Computed values

With HSE06 hybrid DFT, we obtain for CdGe2Br6 in P-3m1 a calculated minimum direct band gap of 3.040 eV. Calculations on HfZrO4 (hafnium zirconate) in No. 59 (-0.75% biaxial strain in the (001) plane) with GLLB-SC yield a calculated minimum direct band gap of 7.450 eV. Calculations on Ca6N2PSb in No. 123 with WC yield a calculated minimum direct band gap of 0.512 eV. With DFT (PBE), we obtain for MgO in Fm-3m a calculated minimum direct band gap of 4.495 eV. Experiment gives MgO (Fm-3m) a band gap of 8.0 eV (rock-salt, approximate value). Calculations on GaAl2B3N6 in Cm (+1.5% uniaxial strain along [100]) with DFT (PBEsol) yield a calculated minimum direct band gap of 3.961 eV. Calculations on anti-Ruddlesden-Popper Ca4OP2 (+2.25% biaxial strain in the (110) plane, other dimensions held) with HSE06@PBE yield a calculated minimum direct band gap of 2.478 eV. With HSE06 hybrid DFT, we obtain for a sheet of PbPtSe4 a calculated minimum direct band gap of 0.885 eV. With r2SCAN meta-GGA, we obtain for PbZrO3 in P4mm a calculated minimum direct band gap of 3.063 eV.